Computed values

r2SCAN gives the Li-Cd-In compound Li₃Cd₂In₃ [Immm] a resistivity at 300 K of a square wire 8 nm wide in r2SCAN, with any correction for spin-orbit coupling of 21.4 μΩ cm, a Drude lifetime of the electrons at 300 K of 8.9 fs, a phonon-limited resistivity at 77 K by Ziman's formula in r2SCAN, with any correction for spin-orbit coupling of 1.99 μΩ cm, a plasma energy in r2SCAN of 7.32 eV, a rise of the phonon-limited resistivity with temperature at 300 K in r2SCAN, with any correction for spin-orbit coupling of 0.353 % per K and a ratio of the highest to the lowest resistivity by direction in r2SCAN, with any correction for spin-orbit coupling of 1.27.
r2SCAN gives Ca2Cu2Ga [Immm] a resistivity at 300 K of a square wire 8 nm wide in r2SCAN, with any correction for spin-orbit coupling of 16.7 μΩ cm, a Drude lifetime of the electrons at 300 K in r2SCAN, with any correction for spin-orbit coupling of 12.7 fs, a phonon-limited resistivity at 77 K by Ziman's formula in r2SCAN, with any correction for spin-orbit coupling of 3.49 μΩ cm, a plasma energy in r2SCAN, with any correction for spin-orbit coupling of 4.46 eV, a rise of the phonon-limited resistivity with temperature at 300 K in r2SCAN, with any correction for spin-orbit coupling of 0.352 % per K and a ratio of the highest to the lowest resistivity by direction of 4.43.
r2SCAN predicts that the Ho-Cu-Ga compound Ho₃Cu₂Ga₄ [P3m1] has a resistivity at 300 K of a square wire 8 nm wide in r2SCAN, with any correction for spin-orbit coupling of 64.6 μΩ cm, a Drude lifetime of the electrons at 300 K of 14.7 fs, a phonon-limited resistivity at 77 K by Ziman's formula in r2SCAN, with any correction for spin-orbit coupling of 11.03 μΩ cm, a plasma energy in r2SCAN of 2.43 eV, a rise of the phonon-limited resistivity with temperature at 300 K in r2SCAN, with any correction for spin-orbit coupling of 0.349 % per K and a ratio of the highest to the lowest resistivity by direction in r2SCAN, with any correction for spin-orbit coupling of 5.68.
r2SCAN gives Mg2Ga5 [I4/mmm] a resistivity at 300 K of a square wire 8 nm wide in r2SCAN, with any correction for spin-orbit coupling of 32.9 μΩ cm, a Drude lifetime of the electrons at 300 K in r2SCAN, with any correction for spin-orbit coupling of 12.2 fs, a phonon-limited resistivity at 77 K by Ziman's formula in r2SCAN, with any correction for spin-orbit coupling of 2.84 μΩ cm, a plasma energy in r2SCAN, with any correction for spin-orbit coupling of 4.90 eV, a rise of the phonon-limited resistivity with temperature at 300 K in r2SCAN, with any correction for spin-orbit coupling of 0.358 % per K and a ratio of the highest to the lowest resistivity by direction of 2.12.
r2SCAN predicts that V₃S (vanadium sulfide) [I-42m] has a resistivity at 300 K of a square wire 8 nm wide in r2SCAN, with any correction for spin-orbit coupling of 140.1 μΩ cm, a Drude lifetime of the electrons at 300 K of 6.91 fs, a phonon-limited resistivity at 77 K by Ziman's formula in r2SCAN, with any correction for spin-orbit coupling of 19.51 μΩ cm, a plasma energy in r2SCAN of 1.95 eV, a rise of the phonon-limited resistivity with temperature at 300 K in r2SCAN, with any correction for spin-orbit coupling of 0.392 % per K and a ratio of the highest to the lowest resistivity by direction in r2SCAN, with any correction for spin-orbit coupling of 1.91.
r2SCAN predicts that Nb₄SiC₃ [P6₃/mmc] has a resistivity at 300 K of a square wire 8 nm wide in r2SCAN, with any correction for spin-orbit coupling of 44.4 μΩ cm, a Drude lifetime of the electrons at 300 K of 5.51 fs, a phonon-limited resistivity at 77 K by Ziman's formula in r2SCAN, with any correction for spin-orbit coupling of 5.64 μΩ cm, a plasma energy in r2SCAN of 4.19 eV, a rise of the phonon-limited resistivity with temperature at 300 K in r2SCAN, with any correction for spin-orbit coupling of 0.415 % per K and a ratio of the highest to the lowest resistivity by direction in r2SCAN, with any correction for spin-orbit coupling of 1.69.
r2SCAN predicts that γ''-NbNi3 [I4/mmm] has a resistivity at 300 K of a square wire 8 nm wide in r2SCAN, with any correction for spin-orbit coupling of 19.9 μΩ cm, a Drude lifetime of the electrons at 300 K in r2SCAN, with any correction for spin-orbit coupling of 24.6 fs, a phonon-limited resistivity at 77 K by Ziman's formula in r2SCAN, with any correction for spin-orbit coupling of 1.31 μΩ cm, a plasma energy in r2SCAN, with any correction for spin-orbit coupling of 4.24 eV, a rise of the phonon-limited resistivity with temperature at 300 K of 0.377 % per K and a ratio of the highest to the lowest resistivity by direction in r2SCAN, with any correction for spin-orbit coupling of 1.74.
r2SCAN gives Co₃NiSi₈ (cobalt nickel silicide) [Pm-3m] a resistivity at 300 K of a square wire 8 nm wide in r2SCAN, with any correction for spin-orbit coupling of 23.3 μΩ cm, a Drude lifetime of the electrons at 300 K of 16.4 fs, a phonon-limited resistivity at 77 K by Ziman's formula in r2SCAN, with any correction for spin-orbit coupling of 0.70 μΩ cm, a plasma energy in r2SCAN of 5.91 eV, a rise of the phonon-limited resistivity with temperature at 300 K in r2SCAN, with any correction for spin-orbit coupling of 0.423 % per K and a ratio of the highest to the lowest resistivity by direction in r2SCAN, with any correction for spin-orbit coupling of 1.00.
r2SCAN gives RhZn4 [I4/m] a resistivity at 300 K of a square wire 8 nm wide in r2SCAN, with any correction for spin-orbit coupling of 26.8 μΩ cm, a Drude lifetime of the electrons at 300 K in r2SCAN, with any correction for spin-orbit coupling of 8.5 fs, a phonon-limited resistivity at 77 K by Ziman's formula of 3.15 μΩ cm, a plasma energy in r2SCAN, with any correction for spin-orbit coupling of 5.97 eV, a rise of the phonon-limited resistivity with temperature at 300 K in r2SCAN, with any correction for spin-orbit coupling of 0.348 % per K and a ratio of the highest to the lowest resistivity by direction in r2SCAN, with any correction for spin-orbit coupling of 1.01.
r2SCAN gives Nb4GaC3 [P63/mmc] a resistivity at 300 K of a square wire 8 nm wide in r2SCAN, with any correction for spin-orbit coupling of 46.8 μΩ cm, a Drude lifetime of the electrons at 300 K in r2SCAN, with any correction for spin-orbit coupling of 11.3 fs, a phonon-limited resistivity at 77 K by Ziman's formula in r2SCAN, with any correction for spin-orbit coupling of 3.60 μΩ cm, a plasma energy in r2SCAN, with any correction for spin-orbit coupling of 3.50 eV, a rise of the phonon-limited resistivity with temperature at 300 K in r2SCAN, with any correction for spin-orbit coupling of 0.427 % per K and a ratio of the highest to the lowest resistivity by direction in r2SCAN, with any correction for spin-orbit coupling of 1.96.
r2SCAN predicts that SrCoGe₃ (strontium cobalt germanide) [I4mm] has a resistivity at 300 K of a square wire 8 nm wide in r2SCAN, with any correction for spin-orbit coupling of 33.7 μΩ cm, a Drude lifetime of the electrons at 300 K in r2SCAN, with any correction for spin-orbit coupling of 13.5 fs, a phonon-limited resistivity at 77 K by Ziman's formula in r2SCAN, with any correction for spin-orbit coupling of 4.40 μΩ cm, a plasma energy in r2SCAN, with any correction for spin-orbit coupling of 3.66 eV, a rise of the phonon-limited resistivity with temperature at 300 K in r2SCAN, with any correction for spin-orbit coupling of 0.360 % per K and a ratio of the highest to the lowest resistivity by direction in r2SCAN, with any correction for spin-orbit coupling of 1.60.
r2SCAN predicts that the Sc-Ru-Zn compound ScRuZn₂ [I4/mmm] has a resistivity at 300 K of a square wire 8 nm wide in r2SCAN, with any correction for spin-orbit coupling of 24.3 μΩ cm, a Drude lifetime of the electrons at 300 K in r2SCAN, with any correction for spin-orbit coupling of 12.5 fs, a phonon-limited resistivity at 77 K by Ziman's formula in r2SCAN, with any correction for spin-orbit coupling of 2.58 μΩ cm, a plasma energy in r2SCAN, with any correction for spin-orbit coupling of 5.08 eV, a rise of the phonon-limited resistivity with temperature at 300 K in r2SCAN, with any correction for spin-orbit coupling of 0.359 % per K and a ratio of the highest to the lowest resistivity by direction in r2SCAN, with any correction for spin-orbit coupling of 1.42.
r2SCAN gives α-MoSi₂ [I4/mmm] a resistivity at 300 K of a square wire 8 nm wide in r2SCAN, with any correction for spin-orbit coupling of 26.6 μΩ cm, a Drude lifetime of the electrons at 300 K in r2SCAN, with any correction for spin-orbit coupling of 63.0 fs, a phonon-limited resistivity at 77 K by Ziman's formula of 1.03 μΩ cm, a plasma energy in r2SCAN, with any correction for spin-orbit coupling of 2.31 eV, a rise of the phonon-limited resistivity with temperature at 300 K in r2SCAN, with any correction for spin-orbit coupling of 0.433 % per K and a ratio of the highest to the lowest resistivity by direction in r2SCAN, with any correction for spin-orbit coupling of 1.44.
r2SCAN predicts that fluorite-type NiSi₂ has a resistivity at 300 K of a square wire 8 nm wide in r2SCAN, with any correction for spin-orbit coupling of 23.1 μΩ cm, a Drude lifetime of the electrons at 300 K in r2SCAN, with any correction for spin-orbit coupling of 14.6 fs, a phonon-limited resistivity at 77 K by Ziman's formula in r2SCAN, with any correction for spin-orbit coupling of 1.43 μΩ cm, a plasma energy in r2SCAN, with any correction for spin-orbit coupling of 5.36 eV, a rise of the phonon-limited resistivity with temperature at 300 K in r2SCAN, with any correction for spin-orbit coupling of 0.391 % per K and a ratio of the highest to the lowest resistivity by direction of 1.00.
r2SCAN gives PrCuZn [Pnma] a resistivity at 300 K of a square wire 8 nm wide in r2SCAN, with any correction for spin-orbit coupling of 89.7 μΩ cm, a Drude lifetime of the electrons at 300 K in r2SCAN, with any correction for spin-orbit coupling of 6.6 fs, a phonon-limited resistivity at 77 K by Ziman's formula in r2SCAN, with any correction for spin-orbit coupling of 15.79 μΩ cm, a plasma energy in r2SCAN, with any correction for spin-orbit coupling of 3.14 eV, a rise of the phonon-limited resistivity with temperature at 300 K in r2SCAN, with any correction for spin-orbit coupling of 0.344 % per K and a ratio of the highest to the lowest resistivity by direction of 1.25.
r2SCAN predicts that ZrNb₂C₂ (zirconium niobium carbide) [Immm] has a resistivity at 300 K of a square wire 8 nm wide in r2SCAN, with any correction for spin-orbit coupling of 21.1 μΩ cm, a Drude lifetime of the electrons at 300 K in r2SCAN, with any correction for spin-orbit coupling of 16.5 fs, a phonon-limited resistivity at 77 K by Ziman's formula of 1.69 μΩ cm, a plasma energy in r2SCAN, with any correction for spin-orbit coupling of 4.10 eV, a rise of the phonon-limited resistivity with temperature at 300 K in r2SCAN, with any correction for spin-orbit coupling of 0.443 % per K and a ratio of the highest to the lowest resistivity by direction in r2SCAN, with any correction for spin-orbit coupling of 3.60.